Computed values

reaction SiH2F* → SiH2* + F* on Si-terminated ZrSi2(021) (axes c < a < b) by r²SCAN+rVV10//rev-vdW-DF2 (remark: the same calculation in rev-vdW-DF2 missed its lab check) -> forward activation barrier from the adsorbed reactant 0.81 eV
an O vacancy near the interface of orthorhombic HfO2(100) on amorphous Al2O3, 5.9 Å into the orthorhombic HfO2 from interface 1, at a site bonded to 3 Hf by HISS (remark: one site in one model; a metastable level in HSE06; the same calculation in HSE06 missed its lab check) -> E(+1/0) − E_v, orthorhombic HfO2 4.82 eV, E(0/-1) − E_v, orthorhombic HfO2 6.07 eV, E(-1/-2) − E_v, orthorhombic HfO2 5.92 eV
Cl-substituted InAs (F-43m, As-site dopant fraction 6.25%, dopant concentration 1.1×10²¹ cm⁻³), periodic array of neutral dopants, at the undoped r2SCAN+rVV10 lattice, site symmetry mm2, no spin-orbit coupling by TASK on r²SCAN geometries (remark: not checked against measurements; the host is distorted throughout the cell; the conduction band edge is ill-defined) -> dopant-induced shift of the lowest CBM sublevel -1.204 eV, spectral weight of the lowest level of the split conduction band edge 18 %, doping-induced energy shift of the second level from the bottom of the split CB edge manifold 0.425 eV, spectral weight of the second-lowest sublevel of the split CBM 62 %
gas-phase adduct of Ru(CH2CHCH2)2 with HI preceding oxidative addition to form RuH(CH2CHCH2)2I, multiplicity: singlet by ωB97X-D3(BJ) -> ΔS(298 K, 1 bar) relative to separated reactants -138.5 J/(mol K), total Hirshfeld charge of the reactant 1 fragment -0.16 e
missing Si atom close to the HfO2/Si(001) heterointerface, 3.1 Å beneath the top (001) surface of Si in contact with HfO2, interface 1 by r2SCAN meta-GGA (remark: one site in one model; one charge is only metastable; includes a wider rearrangement of the stack; the same calculation in HSE06 missed its lab check) -> energy of the 0/-1 charge transition level above the valence-band maximum of silicon 0.81 eV, energy of the 0/-2 charge transition level above the valence-band maximum of silicon 0.79 eV
Cu (Fm-3m), Bi impurity on the (111) surface, non-reconstructed (557) slab, (100)-type close-packed steps, terraces 12.4 Å across, Bi line density 1/(7.6 Å) along the step, vs. Bi substituted for an outermost-layer Cu atom at mid-terrace by RPBE on rescaled PBEsol geometries (remark: not checked against measurements) -> site energy for substitution of a step-edge Cu atom -0.41 eV, site energy E_site of an impurity substituting for an outermost-layer Cu atom at the bottom of the step 0.46 eV, E_site (solute adatom attached to the step, μ_Cu = E_bulk per atom) -0.32 eV, relative energy of the adatom-on-terrace configuration (additional Cu atom taken at the bulk energy per atom) 0.30 eV
reactant complex of the gas-phase ligand exchange AlF3 + Si(CH3)3(N(CH3)2) → Al(N(CH3)2)F2 + SiF(CH3)3, multiplicity: singlet by ωB97X-D3(BJ) -> ΔS(298 K, 1 bar) relative to separated reactants -187.2 J/(mol K), total Hirshfeld charge of the reactant 1 fragment -0.39 e
α-Al2O3, carbon substituting for oxygen paired with fluorine substituting for oxygen, charge -3, C1 symmetry, local vibrational mode: the 2nd highest of 2 by r2SCAN meta-GGA (remark: its lab check passed, but had no case like this; may lie within the host's longitudinal optical band) -> ν_harm 900 1/cm, harmonic vibrational frequency (80-site supercell, single k-point) 909 1/cm